Relaxed structures from a DFT study of S on C's site next to a vacancy of C in SiC (P63mc)

They can include metastable forms and reference structures, such as a clean host or a free molecule. Learned potentials proposed many of the starting structures, and made any amorphous part.

A periodic cell (C198SSi200), relaxed in HSE06:
399
Lattice="15.3638 0 0 -7.6819 13.3055 0 0 0 20.1123" pbc="T T T"
Si 12.29 0.001 -0.002
Si 10.755 2.662 -0.002
Si -3.073 5.322 0.001
Si 9.219 5.323 0.001
Si -4.61 7.983 0.003
Si -1.538 7.982 0.002
Si 1.535 7.981 0
Si 4.608 7.982 -0.001
Si 7.681 7.982 0
Si -0.001 10.643 -0.001
Si 3.071 10.644 0.001
Si 6.143 10.644 -0.001
C 3.071 0.007 1.872
C 6.149 0.005 1.875
C 9.22 0.005 1.882
C 12.289 0.005 1.883
C 15.358 0.006 1.875
C -1.539 2.667 1.882
C 1.529 2.67 1.869
C 4.613 2.671 1.868
C 7.685 2.668 1.88
C 10.755 2.667 1.885
C -3.074 5.328 1.888
C -0.003 5.327 1.884
C 3.069 5.327 1.877
C 6.148 5.329 1.88
C 9.219 5.329 1.887
C -4.61 7.99 1.889
C -1.54 7.988 1.889
C 1.533 7.985 1.886
C 4.607 7.986 1.884
C 7.682 7.988 1.886
C -6.147 10.647 1.879
C -3.075 10.647 1.88
C -0.002 10.646 1.884
C 3.07 10.647 1.885
C 6.143 10.647 1.883
Si -0.002 1.779 2.506
Si 3.069 1.791 2.481
Si 6.148 1.782 2.495
Si 9.219 1.779 2.51
Si 12.29 1.779 2.512
Si -1.539 4.44 2.514
Si 1.532 4.441 2.507
Si 4.609 4.448 2.496
Si 7.683 4.443 2.51
Si 10.754 4.441 2.515
Si -3.076 7.103 2.519
Si -0.005 7.101 2.516
Si 3.07 7.101 2.511
Si 6.146 7.104 2.512
Si 9.218 7.104 2.518
Si -4.611 9.766 2.516
Si -1.541 9.763 2.517
Si 1.534 9.76 2.513
Si 4.607 9.76 2.512
Si 7.68 9.763 2.512
Si -6.154 12.422 2.493
Si -3.072 12.422 2.494
Si 0.004 12.42 2.501
Si 3.073 12.422 2.511
Si 6.142 12.422 2.508
C -0.003 1.782 4.398
C 3.071 1.808 4.359
C 6.149 1.786 4.389
C 9.219 1.781 4.404
C 12.29 1.78 4.404
C -1.541 4.444 4.406
C 1.531 4.447 4.4
C 7.684 4.447 4.405
C 10.754 4.444 4.407
C 4.612 4.462 4.386
C -3.078 7.109 4.412
C -0.008 7.107 4.41
C 3.069 7.105 4.403
C 6.148 7.111 4.405
C 9.218 7.11 4.411
C -4.612 9.775 4.41
C -1.545 9.772 4.411
C 1.533 9.762 4.404
C 4.604 9.762 4.402
C 7.679 9.77 4.401
C -6.157 12.429 4.375
C -3.071 12.433 4.379
C 0.011 12.421 4.39
C 3.073 12.423 4.403
C 6.139 12.423 4.396
Si 3.059 0.026 4.941
Si 6.16 0 4.98
Si 9.223 0.006 5.021
Si 12.291 0.005 5.024
Si 15.356 0.004 5.015
Si -1.538 2.669 5.025
Si 1.533 2.672 5.014
Si 4.608 2.693 4.97
Si 7.686 2.673 5.019
Si 10.757 2.67 5.026
Si -3.075 5.334 5.03
Si -0.006 5.332 5.028
Si 3.068 5.334 5.018
Si 6.149 5.34 5.02
Si 9.221 5.337 5.028
Si -4.611 8.003 5.037
Si -1.545 7.999 5.036
Si 1.531 7.99 5.026
Si 4.606 7.991 5.025
Si 7.684 8.002 5.031
Si -0.002 10.649 5.024
Si 3.07 10.648 5.024
Si -6.15 10.665 5.029
Si -3.083 10.669 5.039
Si 6.14 10.651 5.023
C 3.059 0.069 6.781
C 6.167 0.004 6.874
C 9.222 0.006 6.91
C 12.289 0.004 6.91
C 15.354 0 6.893
C -1.539 2.668 6.909
C 1.533 2.671 6.904
C 4.618 2.705 6.866
C 7.688 2.674 6.913
C 10.757 2.671 6.913
C -3.076 5.338 6.916
C -0.008 5.332 6.916
C 3.072 5.331 6.907
C 6.151 5.343 6.909
C 9.222 5.341 6.916
C -4.613 8.014 6.925
C -1.551 8.009 6.926
C 1.531 7.99 6.913
C 4.605 7.989 6.911
C 7.686 8.009 6.919
C 3.067 10.647 6.91
C 6.13 10.648 6.906
C -6.156 10.681 6.908
C -3.089 10.693 6.933
C -0.001 10.655 6.912
Si 4.61 0.911 7.263
Si 1.528 0.884 7.528
Si 7.696 0.899 7.528
Si 10.761 0.896 7.539
Si 13.829 0.891 7.539
Si -0.001 3.551 7.54
Si 3.065 3.558 7.521
Si 6.158 3.573 7.523
Si 9.228 3.567 7.541
Si 12.294 3.561 7.542
Si -1.543 6.228 7.546
Si 1.53 6.215 7.538
Si 4.607 6.219 7.538
Si 7.69 6.236 7.541
Si 10.757 6.238 7.548
Si -0.004 8.879 7.544
Si 3.068 8.874 7.542
Si 6.139 8.88 7.544
Si -1.535 11.537 7.546
Si 1.537 11.535 7.542
Si 4.601 11.534 7.543
Si 7.661 11.535 7.549
Si -4.642 11.659 7.542
Si -3.088 8.921 7.564
Si 9.22 8.919 7.553
C 1.561 0.762 9.392
S 4.559 0.829 9.424
C 7.733 0.902 9.43
C 10.771 0.898 9.432
C 13.821 0.887 9.431
C 0.022 3.519 9.429
C 3.066 3.551 9.42
C 6.174 3.583 9.424
C 9.23 3.567 9.434
C 12.298 3.562 9.434
C -1.537 6.224 9.438
C 1.531 6.207 9.43
C 4.604 6.204 9.432
C 7.696 6.239 9.435
C 10.76 6.245 9.44
C 0.006 8.863 9.437
C 3.067 8.865 9.436
C 6.128 8.864 9.437
C 9.222 8.93 9.449
C -1.463 11.517 9.441
C 1.547 11.531 9.437
C 4.576 11.53 9.435
C 7.57 11.514 9.432
C -3.089 8.952 9.456
Si -4.806 12.421 9.894
Si 1.56 2.554 10.036
Si -1.53 2.655 10.05
Si 7.678 13.284 10.037
Si 7.707 2.678 10.061
Si 10.767 2.671 10.055
Si 4.622 2.872 10.121
Si -3.072 5.338 10.057
Si 0.002 5.305 10.053
Si 3.057 5.331 10.053
Si 9.23 5.346 10.058
Si 6.163 5.363 10.058
Si -4.61 8.032 10.068
Si -1.549 8.012 10.065
Si 1.534 7.974 10.058
Si 4.601 7.978 10.059
Si 7.684 8.016 10.064
Si 0.036 10.618 10.068
Si 3.067 10.638 10.06
Si 6.093 10.633 10.063
Si -1.317 13.203 10.133
Si 1.583 13.303 10.059
Si 4.616 13.303 10.055
Si 9.096 10.697 10.155
Si -3.059 10.76 10.157
C 1.546 2.616 11.92
C 4.613 2.647 11.95
C 13.832 2.649 11.937
C 7.69 2.658 11.941
C 10.76 2.658 11.941
C -3.07 5.318 11.943
C 0.007 5.299 11.937
C 3.072 5.304 11.937
C 6.143 5.311 11.942
C 9.221 5.322 11.944
C 1.537 7.968 11.944
C 4.602 7.969 11.946
C 3.069 10.632 11.947
C -4.612 13.186 11.898
C 1.546 13.298 11.946
C 4.611 13.296 11.942
C 7.683 13.279 11.935
C -1.529 7.969 11.95
C 7.671 7.969 11.951
C 10.754 7.981 11.952
C -3.034 10.604 12.027
C 0.012 10.628 11.956
C 6.127 10.625 11.954
C 9.164 10.591 12.033
C -1.515 13.285 11.967
Si 3.064 1.675 12.507
Si 0.003 1.744 12.558
Si 6.162 1.764 12.573
Si 9.229 1.768 12.573
Si 12.297 1.765 12.568
Si -1.534 4.421 12.567
Si 1.541 4.396 12.556
Si 4.605 4.431 12.588
Si 7.687 4.434 12.573
Si 10.759 4.433 12.572
Si -3.072 7.092 12.576
Si 0.003 7.074 12.57
Si 3.069 7.081 12.574
Si 6.14 7.085 12.576
Si 9.216 7.096 12.577
Si -4.616 9.746 12.596
Si -1.517 9.73 12.607
Si 1.542 9.741 12.582
Si 4.6 9.744 12.581
Si 7.65 9.728 12.615
Si -6.146 12.384 12.585
Si -3.086 12.383 12.587
Si 0.026 12.394 12.6
Si 3.082 12.407 12.576
Si 6.147 12.403 12.571
C 3.077 1.743 14.427
C -0.001 1.759 14.454
C 6.151 1.763 14.458
C 9.221 1.766 14.463
C 12.292 1.765 14.46
C -1.536 4.425 14.459
C 1.539 4.413 14.451
C 4.608 4.422 14.467
C 7.683 4.428 14.462
C 10.755 4.429 14.463
C -3.072 7.089 14.468
C 0.003 7.08 14.463
C 3.071 7.081 14.464
C 6.141 7.083 14.467
C 9.216 7.091 14.469
C -4.61 9.748 14.485
C -1.519 9.738 14.492
C 1.54 9.744 14.471
C 4.602 9.744 14.471
C 7.66 9.737 14.498
C -6.154 12.403 14.481
C -3.062 12.407 14.479
C 0.009 12.405 14.48
C 3.075 12.408 14.467
C 6.143 12.405 14.466
Si 1.543 2.637 15.063
Si 4.603 2.639 15.069
Si 13.831 2.65 15.078
Si 7.685 2.654 15.083
Si 10.758 2.655 15.083
Si 0.003 5.305 15.078
Si 3.068 5.307 15.082
Si 6.145 5.312 15.087
Si 9.22 5.317 15.086
Si 12.293 5.315 15.084
Si -1.531 7.967 15.095
Si 1.536 7.969 15.087
Si 4.605 7.971 15.088
Si 7.675 7.969 15.099
Si 10.755 7.976 15.092
Si -3.066 10.631 15.092
Si 0.008 10.629 15.102
Si 3.072 10.634 15.091
Si 6.135 10.634 15.098
Si 9.209 10.631 15.094
Si -4.61 13.286 15.08
Si -1.533 13.293 15.091
Si 1.543 13.298 15.091
Si 4.612 13.297 15.085
Si 7.68 13.292 15.086
C 1.539 2.65 16.955
C 4.608 2.651 16.958
C 7.683 2.656 16.967
C 10.756 2.657 16.969
C 13.827 2.654 16.965
C 0.001 5.313 16.965
C 3.071 5.314 16.966
C 6.145 5.315 16.97
C 9.219 5.317 16.971
C 12.292 5.316 16.97
C -1.535 7.972 16.978
C 1.536 7.976 16.972
C 4.607 7.976 16.973
C 7.679 7.972 16.981
C 10.754 7.975 16.977
C -3.071 10.636 16.978
C 0.004 10.638 16.982
C 3.072 10.639 16.976
C 6.139 10.639 16.981
C 9.215 10.635 16.979
C -4.609 13.297 16.968
C -1.532 13.3 16.973
C 1.539 13.301 16.974
C 4.608 13.301 16.971
C 7.678 13.299 16.972
Si 1.536 0.879 17.592
Si 4.608 0.879 17.593
Si 7.684 0.883 17.598
Si 10.757 0.884 17.599
Si 13.826 0.883 17.597
Si 0.002 3.54 17.589
Si 3.071 3.539 17.588
Si 6.144 3.541 17.591
Si 9.22 3.544 17.597
Si 12.293 3.543 17.597
Si -1.535 6.2 17.6
Si 1.535 6.202 17.596
Si 4.607 6.202 17.597
Si 7.682 6.202 17.602
Si 10.756 6.204 17.602
Si -3.072 8.863 17.603
Si 0 8.863 17.604
Si 3.071 8.865 17.601
Si 6.143 8.864 17.603
Si 9.217 8.863 17.604
Si -4.61 11.524 17.598
Si -1.536 11.525 17.602
Si 1.538 11.528 17.605
Si 4.607 11.528 17.604
Si 7.679 11.526 17.601
C 1.534 0.886 19.483
C 4.61 0.887 19.484
C 7.684 0.888 19.488
C 10.755 0.889 19.49
C 13.824 0.888 19.487
C -0.002 3.548 19.481
C 3.072 3.547 19.48
C 6.147 3.548 19.482
C 9.219 3.549 19.489
C 12.291 3.549 19.489
C -1.537 6.207 19.492
C 1.534 6.208 19.488
C 4.608 6.207 19.488
C 7.682 6.207 19.492
C 10.755 6.208 19.493
C -3.073 8.867 19.493
C -0.001 8.868 19.494
C 3.071 8.869 19.492
C 6.144 8.868 19.493
C 9.218 8.867 19.493
C -4.61 11.529 19.488
C -1.537 11.53 19.491
C 1.536 11.532 19.494
C 4.606 11.532 19.494
C 7.679 11.53 19.491
Si 3.071 0 20.101
Si 6.147 0.001 20.103
Si 9.22 0.002 20.109
Si 15.361 0.001 20.104
Si -1.537 2.662 20.107
Si 1.533 2.662 20.099
Si 4.61 2.662 20.097
Si 7.683 2.663 20.105
Si -0.002 5.321 20.109
Si 3.07 5.321 20.104
Si 6.146 5.322 20.106
Si -3.074 10.643 20.108
Si 9.217 10.643 20.108

A periodic cell (C198SSi200, charge +2), relaxed in DD-r2SCAN (15.1% exact exchange):
399
Lattice="15.3472 0 0 -7.6736 13.291 0 0 0 20.0951" pbc="T T T"
Si 6.106 5.305 0.01
Si 4.578 7.952 0.01
Si 7.667 7.971 0.001
C 1.56 2.654 1.814
C 0.009 5.341 1.814
C 0.011 0.01 1.876
C 3.078 0.011 1.876
C 6.137 0.019 1.883
C 9.213 0.003 1.882
C 12.283 0.003 1.881
C -1.524 2.665 1.876
C 4.573 2.739 1.887
C 7.675 2.67 1.885
C 10.748 2.662 1.881
Si 1.686 4.518 1.868
C -3.056 5.321 1.876
C 6.153 5.341 1.9
C 9.216 5.324 1.884
C 1.588 7.908 1.887
C -4.592 7.98 1.881
C -1.521 7.977 1.876
C 4.632 7.975 1.9
C 7.693 7.986 1.888
C -6.129 10.641 1.881
C -3.061 10.638 1.88
C 0.015 10.622 1.883
C 3.08 10.629 1.885
C 6.149 10.636 1.884
Si 0.013 1.788 2.485
Si 3.076 1.782 2.487
Si 6.141 1.802 2.514
Si 9.213 1.775 2.511
Si 12.282 1.775 2.506
Si -1.514 4.434 2.485
Si 7.692 4.435 2.521
Si 10.752 4.433 2.506
Si -3.06 7.094 2.504
Si 0.012 7.09 2.487
Si 6.176 7.111 2.525
Si 9.224 7.097 2.513
Si 1.561 9.734 2.514
Si -4.594 9.753 2.509
Si -1.527 9.751 2.505
Si 4.617 9.761 2.521
Si 7.688 9.757 2.513
Si -6.129 12.411 2.504
Si -3.062 12.41 2.505
Si 0.009 12.411 2.511
Si 3.074 12.408 2.511
Si 6.145 12.412 2.506
Si 4.645 4.516 2.601
Si 3.163 7.082 2.601
S 1.588 4.462 4.267
C 0.002 1.762 4.39
C 3.097 1.757 4.394
C 6.146 1.782 4.403
C 9.216 1.776 4.401
C 12.288 1.779 4.398
C -1.542 4.438 4.39
C 7.699 4.435 4.409
C 10.748 4.433 4.398
C -3.061 7.096 4.399
C 0 7.121 4.394
C 6.16 7.101 4.418
C 9.222 7.095 4.405
C 1.547 9.748 4.403
C -4.594 9.753 4.401
C -1.528 9.761 4.397
C 4.621 9.767 4.409
C 7.685 9.756 4.405
C -6.128 12.409 4.399
C -3.054 12.404 4.397
C 0.009 12.411 4.4
C 3.077 12.41 4.401
C 6.143 12.409 4.398
C 4.667 4.44 4.465
C 3.109 7.138 4.465
Si 6.151 0.002 5.024
Si 9.217 0.005 5.025
Si 12.283 0.004 5.024
Si -1.535 2.659 5.028
Si 7.689 2.662 5.031
Si 10.749 2.661 5.024
Si 9.226 5.326 5.03
Si 12.256 5.328 5.023
Si -4.597 7.985 5.026
Si -1.548 8.01 5.025
Si 7.698 7.989 5.035
Si -6.127 10.635 5.026
Si -3.062 10.637 5.024
Si 0.008 10.642 5.024
Si 3.08 10.644 5.031
Si 6.156 10.644 5.03
Si -4.581 13.262 5.025
Si 7.673 13.267 5.023
Si 1.551 2.435 5.096
Si 4.629 2.649 5.052
Si 6.209 5.338 5.059
Si -0.186 5.443 5.096
Si 1.539 8.001 5.052
Si 4.658 8.025 5.059
Si 3.299 5.449 5.154
C 0.008 0.003 6.905
C 3.079 0.002 6.907
C 6.147 0.005 6.906
C 9.215 0.004 6.907
C 12.285 0.005 6.905
C -1.528 2.662 6.903
C 1.546 2.657 6.921
C 4.615 2.659 6.921
C 7.682 2.663 6.91
C 10.75 2.662 6.905
C -3.063 5.322 6.905
C 0.004 5.327 6.921
C 6.16 5.328 6.931
C 9.22 5.322 6.911
C -4.595 7.981 6.909
C -1.529 7.983 6.907
C 1.541 7.984 6.921
C 4.624 7.988 6.931
C 7.687 7.983 6.916
C -6.129 10.638 6.909
C -3.061 10.638 6.906
C 0.008 10.638 6.906
C 3.078 10.638 6.91
C 6.149 10.64 6.911
C 3.093 5.33 6.959
Si 4.616 0.882 7.547
Si 7.682 0.889 7.541
Si 10.749 0.89 7.539
Si 13.816 0.885 7.539
Si -0.006 3.541 7.544
Si 9.218 3.549 7.542
Si 12.278 3.548 7.539
Si 10.748 6.21 7.544
Si -3.066 8.87 7.542
Si 0.002 8.874 7.547
Si 9.22 8.868 7.545
Si -4.595 11.517 7.542
Si -1.527 11.524 7.538
Si 1.542 11.526 7.541
Si 4.613 11.525 7.542
Si 7.683 11.52 7.544
Si 1.543 0.864 7.56
Si 3.092 3.539 7.559
Si 6.157 3.548 7.552
Si -1.55 6.221 7.56
Si 1.541 6.226 7.559
Si 4.645 6.226 7.586
Si 7.696 6.214 7.556
Si 3.082 8.874 7.552
Si 6.16 8.875 7.556
C 1.539 0.885 9.433
C 4.609 0.887 9.429
C 7.678 0.889 9.427
C 10.747 0.889 9.425
C 13.817 0.888 9.424
C 0.005 3.547 9.421
C 3.074 3.546 9.432
C 6.145 3.548 9.434
C 9.213 3.548 9.428
C 12.282 3.548 9.424
C -1.533 6.207 9.433
C 1.538 6.206 9.432
C 7.683 6.208 9.438
C 10.748 6.206 9.429
C -3.066 8.864 9.427
C 0.003 8.865 9.429
C 3.075 8.864 9.434
C 6.148 8.866 9.437
C 9.215 8.865 9.431
C -4.599 11.521 9.427
C -1.53 11.522 9.425
C 1.539 11.522 9.427
C 4.61 11.522 9.428
C 7.679 11.521 9.429
C 4.615 6.209 9.451
Si 12.28 0.002 10.05
Si -1.535 2.659 10.047
Si 10.746 2.66 10.05
Si 6.145 0.001 10.051
Si 9.213 0.003 10.05
Si 1.537 2.658 10.053
Si 4.612 2.658 10.055
Si 7.681 2.66 10.053
Si -3.071 5.318 10.053
Si 0.001 5.319 10.053
Si 3.075 5.32 10.059
Si 6.152 5.319 10.064
Si 9.214 5.319 10.056
Si -4.6 7.978 10.054
Si -1.533 7.983 10.054
Si 1.538 7.983 10.055
Si 4.612 7.985 10.064
Si 7.682 7.98 10.06
Si -6.134 10.635 10.054
Si -3.065 10.636 10.051
Si 0.004 10.639 10.051
Si 3.074 10.639 10.053
Si 6.143 10.638 10.056
Si -7.673 13.29 10.053
Si -4.597 13.289 10.054
C 6.141 0 11.93
C 9.21 0.001 11.932
C 12.278 0 11.93
C -1.536 2.658 11.925
C 1.534 2.657 11.928
C 4.606 2.658 11.932
C 7.676 2.66 11.933
C 10.743 2.659 11.93
C -0.002 5.316 11.928
C 3.07 5.317 11.933
C 6.142 5.318 11.939
C 9.208 5.317 11.936
C 12.275 5.317 11.93
C -4.604 7.976 11.933
C -1.536 7.977 11.931
C 1.535 7.977 11.932
C 4.606 7.977 11.939
C 7.675 7.976 11.939
C -6.138 10.633 11.933
C -3.069 10.634 11.931
C 0 10.635 11.93
C 3.072 10.634 11.933
C 6.139 10.633 11.936
C -4.603 13.29 11.931
C 7.673 13.289 11.93
Si -0.004 1.769 12.554
Si 3.07 1.77 12.556
Si 6.143 1.77 12.558
Si 9.209 1.772 12.561
Si 12.275 1.771 12.558
Si -1.54 4.429 12.554
Si 1.532 4.429 12.555
Si 4.606 4.43 12.56
Si 7.674 4.43 12.568
Si 10.74 4.43 12.562
Si -3.071 7.09 12.56
Si -0.002 7.091 12.556
Si 3.07 7.091 12.56
Si 6.14 7.09 12.569
Si 9.209 7.089 12.566
Si -4.603 9.747 12.562
Si -1.534 9.75 12.56
Si 4.604 9.747 12.568
Si 7.674 9.747 12.566
Si 1.535 9.752 12.558
Si -6.139 12.404 12.56
Si -3.067 12.405 12.56
Si 0.001 12.406 12.561
Si 3.069 12.406 12.561
Si 6.137 12.404 12.562
C -0.01 1.765 14.438
C 3.067 1.768 14.441
C 6.141 1.768 14.443
C 12.271 1.769 14.446
C -1.546 4.426 14.438
C 1.527 4.426 14.439
C 4.6 4.428 14.446
C 10.734 4.428 14.449
C -3.074 7.088 14.448
C -0.005 7.089 14.441
C 3.065 7.087 14.446
C -1.537 9.748 14.447
C 1.532 9.751 14.443
C -6.142 12.402 14.448
C -3.07 12.403 14.447
C -0.002 12.404 14.45
C 6.132 12.399 14.449
C 9.205 1.771 14.45
C 7.666 4.43 14.458
C 6.134 7.086 14.458
C 9.204 7.088 14.454
C -4.606 9.746 14.45
C 4.6 9.74 14.458
C 7.67 9.744 14.454
C 3.066 12.403 14.45
Si 1.525 2.65 15.047
Si -0.013 5.312 15.047
Si 4.607 2.651 15.053
Si 7.67 2.656 15.07
Si 10.738 2.656 15.068
Si 13.804 2.654 15.059
Si 3.063 5.313 15.054
Si 6.128 5.316 15.078
Si 9.201 5.316 15.073
Si 12.268 5.314 15.062
Si -1.539 7.976 15.062
Si 1.53 7.981 15.053
Si 4.598 7.966 15.078
Si 7.67 7.973 15.075
Si 10.739 7.974 15.07
Si -3.071 10.632 15.068
Si -0.003 10.633 15.068
Si 3.065 10.631 15.07
Si 6.134 10.627 15.073
Si 9.206 10.63 15.07
Si -4.605 13.287 15.062
Si -1.536 13.289 15.068
Si 1.532 13.29 15.07
Si 4.599 13.288 15.068
Si 7.666 13.284 15.062
C 1.518 2.641 16.925
C 4.609 2.648 16.93
C 13.801 2.652 16.943
C -0.024 5.311 16.925
C 3.048 5.304 16.935
C 12.261 5.313 16.944
C -1.541 7.978 16.946
C 1.528 7.984 16.93
C -4.605 13.285 16.946
C 7.662 13.279 16.944
C 7.667 2.656 16.956
C 10.735 2.656 16.954
C 6.116 5.315 16.972
C 9.194 5.315 16.959
C 4.591 7.957 16.972
C 7.665 7.97 16.961
C 10.737 7.973 16.955
C -3.072 10.632 16.953
C -0.004 10.632 16.955
C 3.064 10.629 16.956
C 6.13 10.621 16.959
C 9.204 10.629 16.955
C -1.537 13.289 16.955
C 1.53 13.289 16.955
C 4.598 13.286 16.954
Si -0.012 3.538 17.548
Si 3.062 3.515 17.517
Si 1.505 6.211 17.517
Si 1.525 0.866 17.553
Si 4.601 0.883 17.574
Si 7.67 0.884 17.581
Si 10.738 0.884 17.58
Si 13.805 0.88 17.573
Si 6.131 3.539 17.578
Si 9.201 3.542 17.581
Si 12.269 3.542 17.573
Si -1.557 6.205 17.553
Si 4.566 6.181 17.6
Si 7.657 6.199 17.589
Si 10.729 6.201 17.578
Si 6.128 8.849 17.589
Si -3.076 8.861 17.577
Si -0.004 8.86 17.574
Si 3.061 8.857 17.578
Si 9.202 8.857 17.582
Si -4.607 11.514 17.577
Si -1.537 11.518 17.581
Si 1.531 11.517 17.581
Si 4.599 11.514 17.581
Si 7.665 11.508 17.578
C 1.522 0.844 19.441
C -0.006 3.541 19.444
C 3.055 3.471 19.378
C -1.578 6.213 19.441
C 1.464 6.227 19.378
C 4.602 0.888 19.475
C 7.672 0.887 19.474
C 10.741 0.885 19.472
C 13.809 0.882 19.468
C 6.129 3.542 19.476
C 9.202 3.544 19.474
C 12.272 3.544 19.468
C 4.512 6.149 19.547
C 7.642 6.197 19.483
C 10.723 6.203 19.471
C 6.118 8.836 19.483
C -3.074 8.863 19.47
C 0 8.859 19.475
C 3.062 8.854 19.476
C 9.201 8.857 19.474
C -4.605 11.514 19.47
C -1.534 11.52 19.475
C 1.534 11.517 19.474
C 4.601 11.514 19.474
C 7.663 11.502 19.471
Si 1.527 2.602 20.007
Si 2.884 5.21 19.993
Si -0.053 5.338 20.007
Si 6.139 0.002 20.089
Si 9.208 0 20.09
Si 4.594 2.666 20.073
Si 7.67 2.658 20.091
Si 10.739 2.657 20.088
Si 13.807 2.655 20.076
Si 9.192 5.316 20.091
Si 12.257 5.317 20.08
Si -1.542 7.979 20.08
Si 1.536 7.962 20.073
Si 10.738 7.975 20.089
Si -3.069 10.633 20.088
Si 0.002 10.632 20.089
Si 3.067 10.63 20.091
Si 6.13 10.619 20.091
Si 9.206 10.629 20.089
Si -4.604 13.283 20.08
Si 4.601 13.288 20.088
Si 7.663 13.273 20.08
